Calculated properties

1. PbCaZr2O6 in I-42m: DFT (PBE) calculated electronic band gap 3.31 eV
2. rhombohedral SnMgN2 in R-3m: PET-OMat-S+D3(BJ) (machine-learned potential) formation enthalpy -0.49 eV/atom
3. rhombohedral NiCo3Si8 in R-3m, -3% uniaxial strain parallel to [1-100]: DFT (LDA) density of states within about 0.4 eV of the Fermi energy 0.256 states/eV per atom, E(ε) − E(0) 7.870 meV per atom, tension-positive uniaxial stress -6.931 GPa
4. rhombohedral ZrZnSb2 in R3m: DFT (PBE) volume 32.4 Å³ per atom
5. tetragonal InLi5P in P4/mmm: WC calculated electronic band gap 0.00 eV
6. trigonal ordered In0.5Ga0.5Se in P3m1: HSE06@PBE calculated minimum vertical band gap 1.176 eV
7. rhombohedral MoSTe in R3m, (0001) biaxial strain, ε = -1.6%: GW (G₀W₀@PBE) calculated electronic band gap 0.89 eV
8. monoclinic Sn2Ge3Si7 in Cm: TPSS (remark: doubtful: it includes the strain energy of another functional's geometry) formation enthalpy 0.11 eV/atom
9. tetragonal ordered Hf0.5Zr0.5Se2 in I-4m2, -1.5% uniaxial strain parallel to [001]: DFT (r2SCAN) (remark: doubtful: the gap is so narrow that the bands may be crossed or inverted) calculated minimum vertical band gap 0.280 eV
10. Cd2TiGeO6 in R3, +2% biaxial strain in the (0001) plane: SevenNet-0 (machine-learned potential) E(ε) − E(0) 9.090 meV per atom, mean in-plane stress σ∥ (positive = tensile) 5.962 GPa
11. tetragonal Al2NaKTe4 in I422: DFT (r2SCAN) formation enthalpy -0.89 eV/atom
12. Li3ScF2Cl4 in I4/mmm: DFT (r2SCAN) formation enthalpy -2.58 eV/atom
13. cubic GaCoCr2 in Fm-3m, at 3 GPa: DFT (PBE) density of states within about 0.2 eV of the Fermi energy 1.087 states/eV per atom, average Fermi velocity 1.844 10⁵ m/s, largest single-site spin moment (m_max) 2.213 Bohr magnetons
14. monoclinic Ni3Co4VSi4 in Pm: DFT (PBEsol) density of states within about 0.4 eV of the Fermi energy 0.818 states/eV per atom
15. B2 GaCo: MACE-MPA-0 (machine-learned potential) (remark: without LO-TO splitting) highest optical phonon frequency at Γ 208 1/cm
16. wurtzite MgTe in P63mc, +1.5% biaxial strain in the (10-10) plane: r2SCAN+SOC harmonic average of the effective mass of holes over crystal directions 0.486 m_0